At the r²SCAN-D4/SMD//B3LYP-D4 level, Ge-Ge bond cleavage in GeF3-GeH3 (a cluster model of germanium) by HF2⁻ in aqueous solution (3 added explicit waters, c(etchant) = 1 mol/L, associative path instead of the lowest path located) (remark: this method missed its lab check; rough, as a constrained structure stands in for a saddle; ωB97M-V's barriers for Ge and SiGe are far above those from measured etch rates) shows a Gibbs energy barrier at 25 °C (largest rise from the reactants or any minimum reached first) of 114.7 kJ/mol. At the r²SCAN-D4/SMD//B3LYP-D4 level, the aqueous cleavage of the Si-O bond of Si(OH)3-OAl(OH)3⁻ (a cluster model of a silicate of Al) by water (3 additional explicit water molecules, pure water, associative pathway, not the lowest one found) (remark: this method missed its lab check; the metal has fewer neighbors than in many solids, so may react far more easily than its film; the metal may hold too few waters; forms with a further bridge, which can be much lower, were left out) shows a Gibbs energy barrier at 25 °C (largest rise from the reactants or any minimum reached first) of 102.9 kJ/mol. According to ωB97M-V/SMD//B3LYP-D4, the aqueous oxidation of the Si-As bond of SiH2(OH)-AsH2 (a cluster model of arsenic-doped silicon) by H2O2 (3 additional explicit water molecules, 1 M etchant, stepwise oxidation, alternative to the lowest pathway found) (remark: this method missed its lab check; probably too high, as this functional overestimates saddles with a long O-O bond) has a Gibbs energy barrier at 25 °C (largest rise from the reactants or any minimum reached first) of 125.5 kJ/mol. At the LC-ωPBE-D3(BJ)/SMD//B3LYP-D4 level, Si–O bond cleavage by aqueous HF2⁻ in the low-k organosilicate cluster model Si(OSiH3)(CH3)2-OSiH3 (3 extra explicit H2O, [etchant] = 1 M, associative pathway) (remark: this method missed its lab check) shows a Gibbs energy barrier at 25 °C (largest rise from the reactants or any minimum reached first) of 88.0 kJ/mol and a log10 of the Eyring rate per bond in s⁻¹ (25 °C, 1 mol/L of etchant) of -2.6. At the ωB97M-V/C-PCM//B3LYP-D4 level, the Si–N bond-breaking reaction between H3PO4 and Si(OH)2-NH in the Si3N4 model ring Si(OH)2NH(SiH2NH)2 under aqueous conditions (3 extra explicit H2O, [etchant] = 1 M, associative pathway) (remark: this method missed its lab check; ωB97M-V's Si-N barriers are far below those from measured etch rates) shows a Gibbs energy barrier at 25 °C (largest rise from the reactants or any minimum reached first) of 31.9 kJ/mol and a log10 of the Eyring rate per bond in s⁻¹ (25 °C, 1 mol/L of etchant) of 7.2. According to ωB97M-V/SMD//B3LYP-D4, the breaking of the Si-N bond by HF2⁻(aq) in SiN_x modeled as the cluster Si(NH2)3-NH2 (3 added explicit waters, c(etchant) = 1 mol/L, associative path instead of the lowest path located) (remark: this method missed its lab check; ωB97M-V's Si-N barriers are far below those from measured etch rates) has a Gibbs energy barrier at 25 °C (largest rise from the reactants or any minimum reached first) of 41.4 kJ/mol. According to PBE0-D3(BJ)/SMD//B3LYP-D4, the breaking of the silicon–hydrogen bond of Si(OSiH3)3-H, a cluster mimicking the native oxide of silicon, by HCl in water (3 more waters included explicitly, 1 mol dm⁻³ etchant with its components already associated, proceeds directly with no adduct) (remark: this method missed its lab check) has a Gibbs energy barrier at 25 °C (largest rise from the reactants or any minimum reached first) of 129.5 kJ/mol and a log10 of the Eyring rate per bond in s⁻¹ (25 °C, 1 mol/L of preassociated etchant) of -9.9. At the LC-ωPBE-D3(BJ)/SMD//B3LYP-D4 level, hydrolytic Sn–N bond cleavage with H3O⁺ in acidic aqueous solution (oxidised tin nitride surface modelled as a Sn(OH)3-NHSn(OH)3 cluster) (3 more waters included explicitly, 1 mol dm⁻³ etchant, proceeds by hydrolysis) (remark: this method missed its lab check; rough, as its top isn't a saddle; the metal has fewer neighbors than in many solids, so may react far more easily than its film; the metal may hold too few waters; ωB97M-V's barriers on metals are below measured ones; forms with a further bridge, which can be much lower, were left out) shows a Gibbs energy barrier at 25 °C (largest rise from the reactants or any minimum reached first) of 54.6 kJ/mol and a log10 of the Eyring rate per bond in s⁻¹ (25 °C, 1 mol/L of etchant) of 3.2. According to PBE0-D3(BJ)/SMD//B3LYP-D4, low-k OSG Si-O hydrolysis (aqueous, ethylenediamine-assisted, cluster model Si(CH3)3-OSiH3) (3 extra explicit H2O, [etchant] = 1 M, associative pathway) (remark: this method missed its lab check) has a Gibbs energy barrier at 25 °C (largest rise from the reactants or any minimum reached first) of 90.7 kJ/mol and a log10 of the Eyring rate per bond in s⁻¹ (25 °C, 1 mol/L of etchant) of -3.1. According to ωB97M-V/SMD//B3LYP-D4, Ga–O bond cleavage in Ga(OH)2(H2O)-OGa(OH)2(H2O) (a cluster model of Ga2O3) by NH3 in aqueous solution (extra explicit waters: 3, etchant: 1 M, path: new group binds to the metal first) (remark: this method missed its lab check; the metal has fewer neighbors than in many solids, so may react far more easily than its film; the metal may hold too few waters; ωB97M-V's barriers on metals are below measured ones; forms with a further bridge, which can be much lower, were left out) has a Gibbs energy barrier at 25 °C (largest rise from the reactants or any minimum reached first) of 38.3 kJ/mol and a log10 of the Eyring rate per bond in s⁻¹ (25 °C, 1 mol/L of etchant) of 6.1. At the r²SCAN-D4/SMD//B3LYP-D4 level, the aqueous oxidation of the Si-H bond of Si(SiH3)3-H (a cluster model of silicon) by HOCl (3 further explicit waters, etchant at 1 mol/L, one-step oxidation) (remark: this method missed its lab check; B3LYP-D4 and ωB97M-V disagree, so the saddle may be misplaced) shows a Gibbs energy barrier at 25 °C (largest rise from the reactants or any minimum reached first) of 79.5 kJ/mol and a log10 of the Eyring rate per bond in s⁻¹ (25 °C, 1 mol/L of etchant) of -1.1. At the r²SCAN-D4/SMD//B3LYP-D4 level, the aqueous cleavage of the Hf-O bond of Hf(OH)3-OZr(OH)3 (a cluster model of doped or mixed HfO2) by H3PO4 (3 additional explicit water molecules, 1 M etchant, alternative to the lowest pathway found, incoming group binds to the metal first) (remark: this method missed its lab check; the metal has fewer neighbors than in many solids, so may react far more easily than its film; the metal may hold too few waters; ωB97M-V's barriers on metals are below measured ones; forms with a further bridge, which can be much lower, were left out) shows a Gibbs energy barrier at 25 °C (largest rise from the reactants or any minimum reached first) of 80.2 kJ/mol. According to r²SCAN-D4/SMD//B3LYP-D4, the aqueous cleavage of the Si-H bond of Si(SiH3)3-H (a cluster model of silicon) by NH3 (3 further explicit waters, etchant at 1 mol/L, an alternative to the lowest path found, direct path with no adduct) (remark: this method missed its lab check) has a Gibbs energy barrier at 25 °C (largest rise from the reactants or any minimum reached first) of 154.9 kJ/mol. At the PBE0-D3(BJ)/SMD//B3LYP-D4 level, the aqueous cleavage of the W-O bond of WO2(OH)-OWO2OH (a cluster model of WO3) by H3PO4 (3 further explicit waters, etchant at 1 mol/L, an alternative to the lowest path found, a path on which the metal first binds the new group) (remark: this method missed its lab check; the metal has fewer neighbors than in many solids, so may react far more easily than its film; the metal may hold too few waters; ωB97M-V's barriers on metals are below measured ones; forms with a further bridge, which can be much lower, were left out) shows a Gibbs energy barrier at 25 °C (largest rise from the reactants or any minimum reached first) of 30.8 kJ/mol. At the ωB97M-V/SMD//B3LYP-D4 level, the aqueous cleavage of the Si-Ge bond of SiH2(GeH3)-GeH3 (a cluster model of SiGe) by HF with H3O⁺ (3 further explicit waters, etchant at 1 mol/L, its parts already together, direct path with no adduct) (remark: this method missed its lab check; ωB97M-V's barriers for Ge and SiGe are far above those from measured etch rates) shows a Gibbs energy barrier at 25 °C (largest rise from the reactants or any minimum reached first) of 125.0 kJ/mol and a log10 of the Eyring rate per bond in s⁻¹ (25 °C, 1 mol/L of preassociated etchant) of -9.1. According to LC-ωPBE-D3(BJ)/SMD//B3LYP-D4, the aqueous cleavage of the Si-H bond of Si(SiH3)(SnH3)(OH)-H (a cluster model of SiGeSn) by water (3 further explicit waters, in pure water, direct path with no adduct) (remark: this method missed its lab check) has a Gibbs energy barrier at 25 °C (largest rise from the reactants or any minimum reached first) of 113.2 kJ/mol and a log10 of the Eyring rate per bond in s⁻¹ (25 °C, in pure water) of -7.0. According to ωB97M-V/C-PCM//B3LYP-D4, neutral Ge–O bond hydrolysis in Ge(OGeH3)(OH)2–OGeH3 (GeO2 cluster model) in water (+3 explicit H2O, pure H2O, associative) (remark: this method missed its lab check) has a Gibbs energy barrier at 25 °C (largest rise from the reactants or any minimum reached first) of 67.5 kJ/mol and a log10 of the Eyring rate per bond in s⁻¹ (25 °C, in pure water) of 1.0. According to r²SCAN-D4/SMD//B3LYP-D4, In–O bond cleavage in In(OH)2(H2O)-OIn(OH)2(H2O) (a cluster model of In2O3) by HBr in aqueous solution (with 3 extra waters treated explicitly, 1 mol L⁻¹ preassembled etchant, metal first coordinates the incoming group) (remark: this method missed its lab check; a structure keeps a stray imaginary mode; the metal has fewer neighbors than in many solids, so may react far more easily than its film; the metal may hold too few waters; ωB97M-V's barriers on metals are below measured ones; forms with a further bridge, which can be much lower, were left out) has a Gibbs energy barrier at 25 °C (largest rise from the reactants or any minimum reached first) of 29.5 kJ/mol and a log10 of the Eyring rate per bond in s⁻¹ (25 °C, 1 mol/L of preassociated etchant) of 7.6. According to LC-ωPBE-D3(BJ)/SMD//B3LYP-D4, W–O bond cleavage in WO2(OH)-OWO2OH (a cluster model of WO3) by NH3 in aqueous solution (extra explicit waters: 3, etchant: 1 M, path: new group binds to the metal first) (remark: this method missed its lab check; the metal has fewer neighbors than in many solids, so may react far more easily than its film; the metal may hold too few waters; ωB97M-V's barriers on metals are below measured ones; forms with a further bridge, which can be much lower, were left out) has a Gibbs energy barrier at 25 °C (largest rise from the reactants or any minimum reached first) of 74.3 kJ/mol and a log10 of the Eyring rate per bond in s⁻¹ (25 °C, 1 mol/L of etchant) of -0.2. According to ωB97M-V/C-PCM//B3LYP-D4, Si–Si bond cleavage in SiH2(OH)-Si(SiH3)(GeH3)2 (SiGe cluster model) by H2O in aqueous solution (3 further explicit waters, in pure water, a second alternative to the lowest path found, associative path) (remark: this method missed its lab check; the vibrations don't confirm a saddle) has a Gibbs energy barrier at 25 °C (largest rise from the reactants or any minimum reached first) of 98.6 kJ/mol. At the LC-ωPBE-D3(BJ)/SMD//B3LYP-D4 level, HF2⁻-induced Si–N bond breaking in water at the Si(NH2)-NH vertex of a Si4(NH)6 cage that represents silicon nitride and carries H at its remaining vertices (3 extra explicit H2O, [etchant] = 1 M, associative pathway) (remark: this method missed its lab check; ωB97M-V's Si-N barriers are far below those from measured etch rates) shows a Gibbs energy barrier at 25 °C (largest rise from the reactants or any minimum reached first) of 37.3 kJ/mol and a log10 of the Eyring rate per bond in s⁻¹ (25 °C, 1 mol/L of etchant) of 6.3. According to LC-ωPBE-D3(BJ)/SMD//B3LYP-D4, Si–O bond cleavage in Si(OH)2F-OSiH3 (a cluster model of SiO2) by H2SO4 in aqueous solution (reactants plus 3 explicit H2O, preformed etchant complex conc. 1 M, associative mechanism) (remark: this method missed its lab check) has a Gibbs energy barrier at 25 °C (largest rise from the reactants or any minimum reached first) of 71.7 kJ/mol and a log10 of the Eyring rate per bond in s⁻¹ (25 °C, 1 mol/L of preassociated etchant) of 0.2. At the r²SCAN-D4/SMD//B3LYP-D4 level, the aqueous cleavage of the Si-O bond of Si(OH)3-OAl(OH)2(H2O) (a cluster model of a silicate of Al) by HF with H3O⁺ (3 further explicit waters, etchant at 1 mol/L, its parts already together, an alternative to the lowest path found, associative path) (remark: this method missed its lab check; the metal has fewer neighbors than in many solids, so may react far more easily than its film; the metal may hold too few waters; forms with a further bridge, which can be much lower, were left out) shows a Gibbs energy barrier at 25 °C (largest rise from the reactants or any minimum reached first) of 51.3 kJ/mol. At the r²SCAN-D4/SMD//B3LYP-D4 level, the oxidation of the Ga–N bond in the GaN cluster model GaCl2(H2O)-NH2 by H2O2 in aqueous solution (explicit solvation by 3 extra waters, 1 molar etchant, oxidation in more than one elementary step) (remark: this method missed its lab check; the metal has fewer neighbors than in many solids, so may react far more easily than its film; the metal may hold too few waters; ωB97M-V's barriers on metals are below measured ones) shows a Gibbs energy barrier at 25 °C (largest rise from the reactants or any minimum reached first) of 117.4 kJ/mol and a log10 of the Eyring rate per bond in s⁻¹ (25 °C, 1 mol/L of etchant) of -7.8. At the ωB97M-V/SMD//B3LYP-D4 level, the aqueous cleavage of the Si-O bond of SiF-O at a corner of the cage Si4O6, whose other corners bear H (a cluster model of SiO2) by F⁻ (3 added explicit waters, c(etchant) = 1 mol/L, associative path instead of the lowest path located) (remark: this method missed its lab check) shows a Gibbs energy barrier at 25 °C (largest rise from the reactants or any minimum reached first) of 43.4 kJ/mol. According to ωB97M-V/SMD//B3LYP-D4, aqueous-phase scission of the gallium–arsenic bond in Ga(OH)2(H2O)-AsH2 (a molecular model for GaAs) by the HF2⁻ ion (extra explicit waters: 3, etchant: 1 M, path: new group binds to the metal first) (remark: this method missed its lab check; the metal has fewer neighbors than in many solids, so may react far more easily than its film; the metal may hold too few waters; ωB97M-V's barriers on metals are below measured ones) has a Gibbs energy barrier at 25 °C (largest rise from the reactants or any minimum reached first, even off the path) of 87.2 kJ/mol and a log10 of the Eyring rate per bond in s⁻¹ (25 °C, 1 mol/L of etchant) of -2.5. At the ωB97M-V/C-PCM//B3LYP-D4 level, the aqueous cleavage of the Si-N bond of Si(NH2)2F-NHSiH3 (a cluster model of silicon nitride) by two HF (3 further explicit waters, etchant at 1 mol/L, its parts already together, associative path) (remark: this method missed its lab check; probably overstates the barrier, as another protonated group would leave first; ωB97M-V's Si-N barriers are far below those from measured etch rates) shows a Gibbs energy barrier at 25 °C (largest rise from the reactants or any minimum reached first) of 46.8 kJ/mol and a log10 of the Eyring rate per bond in s⁻¹ (25 °C, 1 mol/L of preassociated etchant) of 4.6. According to ωB97M-V/SMD//B3LYP-D4, the aqueous Si-Si cleavage reaction between HF and the Si(SiH3)F2-SiH3 cluster model of silicon (6 extra explicit H2O, [etchant] = 1 M, associative pathway) (remark: this method missed its lab check; B3LYP-D4 and ωB97M-V disagree, so the saddle may be misplaced) has a Gibbs energy barrier at 25 °C (largest rise from the reactants or any minimum reached first) of 73.7 kJ/mol, a log10 of the Eyring rate per bond in s⁻¹ (25 °C, 1 mol/L of etchant) of -0.1 and a log10 of the second-order Eyring rate constant per bond in L mol⁻¹ s⁻¹ (25 °C, dilute limit) of -0.1. According to ωB97M-V/C-PCM//B3LYP-D4, the splitting of Si(OSiH3)2(SiH3)-SiH3 (a cluster standing in for silicon buried under its native oxide film) at its Si-Si bond by OH⁻ dissolved in water (3 extra explicit H2O, [etchant] = 1 M, associative pathway) (remark: this method missed its lab check; rough, as its top isn't a saddle) has a Gibbs energy barrier at 25 °C (largest rise from the reactants or any minimum reached first) of 43.0 kJ/mol and a log10 of the Eyring rate per bond in s⁻¹ (25 °C, 1 mol/L of etchant) of 5.3. According to ωB97M-V/C-PCM//B3LYP-D4, HF2⁻-induced rupture of the Si–Si bond in the model SiGe cluster SiH2(OH)-Si(SiH3)(GeH3)2 in water (3 extra explicit H2O, [etchant] = 1 M, associative pathway) (remark: this method missed its lab check) has a Gibbs energy barrier at 25 °C (largest rise from the reactants or any minimum reached first) of 55.9 kJ/mol and a log10 of the Eyring rate per bond in s⁻¹ (25 °C, 1 mol/L of etchant) of 3.0. According to r²SCAN-D4/SMD//B3LYP-D4, the Si-Si bond-breaking attack of OH⁻(aq) on the SiH2(OH)-SiF3 cluster model of silicon (3 added explicit waters, c(etchant) = 1 mol/L, direct no-adduct path instead of the lowest path located) (remark: this method missed its lab check) has a Gibbs energy barrier at 25 °C (largest rise from the reactants or any minimum reached first) of 50.2 kJ/mol. According to LC-ωPBE-D3(BJ)/SMD//B3LYP-D4, the aqueous oxidation of the Ge-Si bond of Ge(OH)2F-SiH3 (a cluster model of SiGe) by HO2⁻ (3 further explicit waters, etchant at 1 mol/L, multistep oxidation) (remark: this method missed its lab check; ωB97M-V's barriers for Ge and SiGe are far above those from measured etch rates) has a Gibbs energy barrier at 25 °C (largest rise from the reactants or any minimum reached first) of 98.1 kJ/mol and a log10 of the Eyring rate per bond in s⁻¹ (25 °C, 1 mol/L of etchant) of -4.4.